formula; case; theory; remark; result
cyclo[CH2CH2CHCHCH]* → CpH* + H* on Ru(10-15); -; RPBE//rev-vdW-DF2; not checked against measurements; Δ_rE for separately adsorbed species -0.36 eV
conversion of adsorbed CH3CCHC(CH2)O and adsorbed oxygen into adsorbed CH3CCHC(CH)O and adsorbed OH on Mo(321); -; rev-vdW-DF2; not checked against measurements; Δ_rE for separately adsorbed species 0.37 eV
clean C54-TiSi2(001); "reaction SiMe2(NMe2)2 → C6H17N2Si* + H* (by C-H scission; SiMe2(NMe2)2 = bis(dimethylamino)dimethylsilane), 1.57 nm² cell"; rev-vdW-DF2//r²SCAN+rVV10; "not checked against measurements; other bonds change too; the slab has a lower form"; final-state energy with products adsorbed, relative to reactants at infinite separation -0.74 eV
a-SiO2 (4.1 OH/nm²); "reaction Ru(tmm)(CO)3 → Ru(tmm)(CO)2* + CO (Ru(tmm)(CO)3 = tricarbonyl(trimethylenemethane)ruthenium) at a full inhibitor layer of tris(dimethylamino)(methyl)silane (bound by SiMe(NMe2)3 + H* → SiC5H15N2* + C2H7N; 1.4 per nm²), less one molecule per cell,, 1.45 nm² cell"; ωB97M-V//r²SCAN+rVV10; "not checked against measurements; one patch of a glass that a learned potential made; the slab has a lower form"; "final-state energy with products adsorbed, relative to reactants at infinite separation 0.55 eV; net reaction energy with reactants and products at infinite separation 0.68 eV"
bare Cu(111) slab; "reaction HfCp(NMe2)3 → C11H22HfN3* + H* (by C-H scission; HfCp(NMe2)3 = (cyclopentadienyl)tris(dimethylamido)hafnium) at a full inhibitor layer of CF3COOH (bound by CF3COOH → C2O2F3* + ½ H2; 6.1 per nm²), less one molecule per cell,, 1.48 nm² cell"; rev-vdW-DF2//r²SCAN+rVV10; "not checked against measurements; a product has no bond to the surface, and might desorb; the inhibitors move aside, over an unknown barrier"; final-state energy with products adsorbed, relative to reactants at infinite separation -1.36 eV
Si(100)-(2×1):H with one H per dimer atom; "etch step (*Si)2SiH2 → the surface without it + SiH2(g) (SiH2 leaving; once the site has reacted with 1 H2), 1.18 nm² cell"; RPBE//r²SCAN+rVV10; r2SCAN+rVV10 missed its lab check on desorption; reaction energy to separated products 3.87 eV